* V2AgO6(110) surface (space group P-1, no. 2), 9.9 Å thick film: PBEsol ionization potential (IP) 6.6 eV
* ordered Hf0.75Zr0.25TiAs (space group Amm2, no. 38): LDA (remark: doubtful: it includes the strain energy of another functional's geometry) ΔH_f -1.0 eV atom⁻¹
* Hf8C4N3 (space group C2/m, no. 12), neutral nitrogen on the carbon site (site 2 of 3), supercell size: 30 atoms: HSE06 density of states within about 0.4 eV of the Fermi energy 0.177 states/eV per atom
* alpha-KB3H8, boron-site zinc (4-fold site), 16.7% Zn doping: GW (G₀W₀@HSE06) calculated largest eigenvalue gap in the neighborhood of the Fermi level 3.822 eV, calculated energy gap between occupied and unoccupied states 3.113 eV
* Ca5Cu2In (space group Fmmm, no. 69), neutral indium vacancy defect, supercell size: 32 atoms: r2SCAN density of states within about 0.4 eV of the Fermi energy 0.658 states/eV per atom
* Rb2NaAs (space group P6_3/mmc, no. 194): DD-RSH-CAM calculated largest eigenvalue gap in the neighborhood of the Fermi level 0.912 eV, calculated energy gap between occupied and unoccupied states 0.912 eV
* Ti4N2AsSb (space group P-6m2), Ge substituting for As, 1 in 4: r2SCAN density of states within about 0.4 eV of the Fermi energy 0.517 states/eV per atom
* La5Y3S8 (space group R-3m, no. 166): PET-MAD-S 1.6+D3(BJ) (machine-learned potential) G_VRH 40.17 GPa, VRH Young's modulus 103.5 GPa, c11 132.7 GPa, c12 44.83 GPa, c13 66.72 GPa, c33 114.2 GPa
* rhombohedral NdOF (space group R-3m), (0001) surface, 6.5 Å film: HSE06 ionization potential (IP) 6.7 eV
* ordered Mg0.375Cd0.5Zn0.125O (space group Pmm2, no. 25): PBEsol G_VRH 64.00 GPa, VRH Young's modulus 168.2 GPa, ν_H 0.314
* LaZnAl (space group C2/m), (100) surface, 7.6 Å film: r2SCAN+SOC vacuum work function 4.1 eV
* ordered GaTe0.375Se0.125S0.5 (space group P1, no. 1): GW (G₀W₀@PBEsol) calculated largest eigenvalue gap in the neighborhood of the Fermi level 1.705 eV, calculated energy gap between occupied and unoccupied states 1.705 eV